[DFT-r2SCAN] Y₃Bi₁₃O₂₄ (R3), (10-11) surface plane: surface energy per unit area = 0.46 J/m2
[DFT-r2SCAN] Sm₄RhSn₄ (Pnma), (120) surface plane: surface energy per unit area = 1.03 J/m2
[DFT-r2SCAN] Mg₂Ti₅ReN₈ (Immm), (001) surface plane: surface energy per unit area = 1.33 J/m2
[DFT-r2SCAN] Zr₆RuO (P-1), (1-12) surface plane: electron work function = 3.84 eV
[DFT-r2SCAN] Al₃TaN₄ (P3m1), (11-21) surface plane: surface energy per unit area = 2.12 J/m2
[DFT-HSE06] Ge₅TeSe₄ (C2/m): computed min. direct gap = 0.34 eV
[DFT-HSE06] Ce7Y2Pt2Pa2O24 (Immm): computed min. direct gap = 1.87 eV
[r2SCANh] lithium metavanadate (P2₁/c): net magnetization = 0.00 μB per atom